Calculated properties

r2SCAN+rVV10 run on α-cristobalite SiO2(101) with OSi(CH3)3 and OH surface densities of 2.4 and 2.4 nm⁻², respectively, band of the symmetric Si-C stretch of CH3 bonded to Si (mixed with the symmetric Si-O stretch of O bonded to two Si; 4 modes per cell), simulation cell of 1.6 nm² (remark: such values missed their lab check in r2SCAN+rVV10; one of several forms of this termination; less sure, as it couples to atoms that were held) finished: harmonic vibrational frequency (intensity-weighted average) = 603 cm-1, ω_harm (D in place of H) = 547 cm-1